DFT results

When NaCoSe2 (P-3m1) is calculated with r²SCAN, the electronic contribution to the dielectric constant is 11.97, the lowest optical phonon frequency at Γ is 131 cm⁻¹ and the frequency of the highest phonon mode is 278 cm⁻¹.
When orthorhombic NaAlSiO4 (Pna21, No. 33) is calculated with r²SCAN, the electronic contribution to the dielectric constant is 2.33.
When tetragonal KNaAl2Te4 (P4/mcc, No. 124) is calculated with r²SCAN, the electronic contribution to the dielectric constant is 6.16.
When galena (PbS) (Fm-3m) is calculated with r²SCAN, the electronic contribution to the dielectric constant is 14.35. Experimentally, PbS (Fm-3m) has an electronic permittivity of 18.4 (rock-salt).
When orthorhombic NaTaO3 (Pnma, No. 62) is calculated with r²SCAN, the electronic contribution to the dielectric constant is 4.75, the lowest optical phonon frequency is 56 cm⁻¹, the frequency of the highest optical mode at the Γ point (LO–TO splitting included) is 948 cm⁻¹ and the frequency of Na vibrating in phase with its periodic images is 184 cm⁻¹.
When rhombohedral Pb2(CN2)S (R-3m, No. 166) is calculated with r²SCAN, the electronic contribution to the dielectric constant is 8.15.
When rhombohedral Rb4Ta3SbO12 (R3m, No. 160) is calculated with r²SCAN, the electronic contribution to the dielectric constant is 4.70, the lowest optical phonon frequency at Γ is 76 cm⁻¹, the frequency of the highest optical mode at the Γ point (LO–TO splitting included) is 847 cm⁻¹ and the mean wavenumber of the polar vibrational modes is 104 cm⁻¹.
When SrThAs2 (R-3m) is calculated with r²SCAN, the electronic contribution to the dielectric constant is 11.05, the lowest optical phonon frequency at Γ is 91 cm⁻¹ and the frequency of the highest optical mode at the Γ point (LO–TO splitting included) is 204 cm⁻¹.
When CsAuSe2 (P4/mbm) is calculated with r²SCAN, the electronic contribution to the dielectric constant is 6.67.
When monoclinic Li2ZnSe2 (P2/m, No. 10) is calculated with r²SCAN, the electronic contribution to the dielectric constant is 5.34, the lowest optical phonon frequency at Γ is 52 cm⁻¹, the frequency of the highest optical mode at the Γ point (LO–TO splitting included) is 406 cm⁻¹ and the total hyperbolic bandwidth is 220 cm⁻¹.
When hexagonal KCuSe (P63/mmc, No. 194) is calculated with r²SCAN, the electronic contribution to the dielectric constant is 6.45.
When CaNbO3(OH) (Pc) is calculated with r²SCAN, the electronic contribution to the dielectric constant is 4.21, the lowest optical phonon frequency at Γ is 113 cm⁻¹, the frequency of the highest optical mode at the Γ point (LO–TO splitting included) is 3429 cm⁻¹ and the mean wavenumber of the polar vibrational modes is 169 cm⁻¹.
We ran r²SCAN on TaSbO4 (Cc) and found that its electronic contribution to the dielectric constant is 5.33, its lowest optical phonon frequency at Γ is 61 cm⁻¹ and its frequency of the highest optical mode at the Γ point (LO–TO splitting included) is 933 cm⁻¹.
We ran r²SCAN on LiAgGe2Te3 (R3m) and found that its electronic contribution to the dielectric constant is 26.25.
When tetragonal K2TlCl3 (P4/mmm, No. 123) is calculated with r²SCAN, the electronic contribution to the dielectric constant is 3.23.
We ran r²SCAN on monoclinic Cs2B2S3O13 (P21/c, No. 14) and found that its electronic contribution to the dielectric constant is 2.39.